First-principles data

N on O's site next to Si on Hf's site in HfSiO4 [I41/amd] (charge 0, spin 1/2, about Cs symmetry, nucleus: O with 1 Si at 1.63 Å and 2 Hf at 2.11 to 2.27 Å, 2.92 Å from the atom with the most spin, mean of 2 alike) was studied in r2SCAN on HSE06 geometries (remark: the sign means little, as η is near 1), where its ¹⁷O quadrupole coupling constant equals -2.65 MHz.
The H–Ti complex (H_i–Ti_Mg) in MgO [No. 225] (charge 0, spin 1/2, about Cs symmetry, nucleus: O with 5 Mg at 2.00 to 2.25 Å, 1 H at 2.01 Å and 1 Ti at 2.18 Å, 2.18 Å from the atom with the most spin) was studied in r2SCAN on HSE06 geometries (remark: the sign means little, as η is near 1), where its ¹⁷O quadrupole coupling constant equals -1.18 MHz.
Within r2SCAN on HSE06 geometries, the Y–Cl complex (Y_Zr–Cl_O) in monoclinic ZrO2 (charge +1, spin 1/2, on the O site with 3 Zr at a mean 2.09 Å, about C1 symmetry, nucleus: O with 3 Zr at 2.21 to 2.30 Å and 1 Cl at 2.37 Å, with the most spin) (remark: this charge is never the stable one) is found to have a ¹⁷O quadrupole coupling constant of -11.7 MHz and a Voronoi spin population of the atom of 0.704 electrons.
Within r2SCAN on HSE06 geometries, the Zr–Zr complex (Zr_Al–Zr_Al) in sapphire (Al2O3) (charge +1, spin 1/2, about D3 symmetry, nucleus: O with 4 Al at 1.84 to 1.97 Å, 4.32 Å from the atom with the most spin, mean of 6 alike) is found to have a ¹⁷O quadrupole coupling constant of 2.08 MHz and a Voronoi spin population of the atom of 0.001 electrons.
Within DFT-HSE06, the W–Lu complex (W_Hf–Lu_Hf) in monoclinic HfO2 [No. 14] (charge 0, spin 1/2, about C1 symmetry, nucleus: O with 1 W at 1.93 Å and 2 Hf at 2.15 to 2.17 Å, 1.93 Å from the atom with the most spin) (remark: the sign means little, as η is near 1) is found to have a ¹⁷O quadrupole coupling constant of -2.58 MHz and an EFG asymmetry parameter η of 0.92.
Within r2SCAN on HSE06 geometries, the Si–La complex (Si_Hf–La_Hf) in HfZrO4 [No. 7] (polar orthorhombic phase, Hf and Zr in alternate (001) planes, charge 0, spin 1/2, about C1 symmetry, nucleus: O with 1 Si at 1.69 Å, 1 Zr at 2.26 Å and 1 La at 2.61 Å, 2.09 Å from the atom with the most spin) (remark: a lower, rearranged state exists) is found to have a ¹⁷O quadrupole coupling constant of 6.02 MHz and a Voronoi spin population of the atom of 0.311 electrons.